Calculated properties

Calculations on BCaFe₂Si₂ (space group P4/mmm, #123) with r²SCAN yield a bulk resistivity times mean free path along the axis where the product is largest of 78.6 ×10⁻¹⁶ Ω m².
Calculations on Pd2ZrTe4 (space group Cmcm) with r²SCAN yield a bulk resistivity times mean free path along the axis where the product is largest of 76.6 ×10⁻¹⁶ Ω m².
With r²SCAN, we obtain for Cr₂NRh (space group R3m, #160) a bulk resistivity times mean free path along the axis where the product is largest of 33.5 ×10⁻¹⁶ Ω m².
With r²SCAN, we obtain for Mn₃Pd₅ (space group Cmmm, #65) a bulk resistivity times mean free path along the axis where the product is largest of 17.1 ×10⁻¹⁶ Ω m² and a spin polarization of the current of 14 %.
Calculations on Au₉BaSb₂ (space group R3̄m, #166) with r²SCAN yield a bulk resistivity times mean free path along the axis where the product is largest of 32.4 ×10⁻¹⁶ Ω m².
Calculations on BLa₂Pd₄Rh₂ (space group P4/mmm, #123) with r²SCAN yield a bulk resistivity times mean free path along the axis where the product is largest of 53.2 ×10⁻¹⁶ Ω m².
With r²SCAN, we obtain for MoTa₃W₂ (space group Cmmm, #65) a bulk resistivity times mean free path along the axis where the product is largest of 7.83 ×10⁻¹⁶ Ω m².
With r2SCAN+U, we obtain for BaEu₂Mn₂O₇ (space group Cmcm, #63) a bulk resistivity times mean free path along the axis where the product is largest of 64.7 ×10⁻¹⁶ Ω m² and a spin polarization of the current of 100 %.
With r²SCAN, we obtain for La₃Pd₂Rh (space group Cmmm, #65) a bulk resistivity times mean free path along the axis where the product is largest of 15.8 ×10⁻¹⁶ Ω m².
Calculations on B₂Mg₂PdRh₅ (space group P4/mbm, #127) with r²SCAN yield a bulk resistivity times mean free path along the axis where the product is largest of 28.4 ×10⁻¹⁶ Ω m².
Calculations on LaAg4In2 (space group I4/mmm) with r²SCAN yield a bulk resistivity times mean free path along the axis where the product is largest of 19.0 ×10⁻¹⁶ Ω m².
Calculations on La6Co2Pd (space group P-31m) with r2SCAN+rVV10 yield a bulk resistivity times mean free path along the axis where the product is largest of 21.9 ×10⁻¹⁶ Ω m².
With r²SCAN, we obtain for Ni₃Pt (space group I4/mmm, #139) a bulk resistivity times mean free path along the axis where the product is largest of 6.96 ×10⁻¹⁶ Ω m² and a spin polarization of the current of 28 %.
Calculations on AlIr₃V₂ (space group P4/mmm, #123) with r²SCAN yield a bulk resistivity times mean free path along the axis where the product is largest of 16.4 ×10⁻¹⁶ Ω m².
Calculations on AgPtSr₃ (space group P2₁/c, #14) with r²SCAN yield a bulk resistivity times mean free path along the axis where the product is largest of 53.7 ×10⁻¹⁶ Ω m².
Calculations on LaRhPtGe2 (space group P4/nmm) with r²SCAN yield a bulk resistivity times mean free path along the axis where the product is largest of 128 ×10⁻¹⁶ Ω m².
With r²SCAN, we obtain for Al₂Ir₃Zr (space group P4/mmm, #123) a bulk resistivity times mean free path along the axis where the product is largest of 14.1 ×10⁻¹⁶ Ω m².
With r²SCAN, we obtain for C₂Cr₂La (space group I4/mmm, #139) a bulk resistivity times mean free path along the axis where the product is largest of 39.2 ×10⁻¹⁶ Ω m².
With r²SCAN, we obtain for Pd14InSb (space group P4/mmm) a bulk resistivity times mean free path along the axis where the product is largest of 11.6 ×10⁻¹⁶ Ω m².
Calculations on Bi₃Pt₄SnSr₂ (space group P4̄m2, #115) with r2SCAN+rVV10 yield a bulk resistivity times mean free path along the axis where the product is largest of 40.2 ×10⁻¹⁶ Ω m².
Calculations on La3Pt8Ga (space group R3m) with r²SCAN yield a bulk resistivity times mean free path along the axis where the product is largest of 21.6 ×10⁻¹⁶ Ω m².
With r²SCAN, we obtain for AgC₂GaNb₄ (space group P6̄m2, #187) a bulk resistivity times mean free path along the axis where the product is largest of 64.4 ×10⁻¹⁶ Ω m².
With r²SCAN, we obtain for Ni₃Te₂ (space group Ibam, #72) a bulk resistivity times mean free path along the axis where the product is largest of 17.1 ×10⁻¹⁶ Ω m².
Calculations on Cr₃Ru₂V₄ (space group P3̄m1, #164) with r²SCAN yield a bulk resistivity times mean free path along the axis where the product is largest of 32.5 ×10⁻¹⁶ Ω m².
Calculations on 1T-CrSe₂ with r2SCAN+rVV10 yield a bulk resistivity times mean free path along the axis where the product is largest of 24.5 ×10⁻¹⁶ Ω m² and a spin polarization of the current of 35 %.
Calculations on Mo₂SbSe₂ (space group P2₁/m, #11) with r²SCAN yield a bulk resistivity times mean free path along the axis where the product is largest of 97.6 ×10⁻¹⁶ Ω m².
With r²SCAN, we obtain for GaPd₂Pt (space group Fmmm, #69) a bulk resistivity times mean free path along the axis where the product is largest of 16.0 ×10⁻¹⁶ Ω m².
Calculations on RhSiSr₂ (space group Amm2, #38) with r²SCAN yield a bulk resistivity times mean free path along the axis where the product is largest of 92.3 ×10⁻¹⁶ Ω m².
With r²SCAN, we obtain for Cu₄Si (space group Imma, #74) a bulk resistivity times mean free path along the axis where the product is largest of 11.8 ×10⁻¹⁶ Ω m².
Calculations on C₃Ga₃Sc₂W₄ (space group C2/c, #15) with r²SCAN yield a bulk resistivity times mean free path along the axis where the product is largest of 29.8 ×10⁻¹⁶ Ω m².
Calculations on Y4Ni4Ga (space group C2/m) with r²SCAN yield a bulk resistivity times mean free path along the axis where the product is largest of 25.5 ×10⁻¹⁶ Ω m².
With r²SCAN, we obtain for IrPdSc₂ (space group P4/mmm, #123) a bulk resistivity times mean free path along the axis where the product is largest of 15.6 ×10⁻¹⁶ Ω m².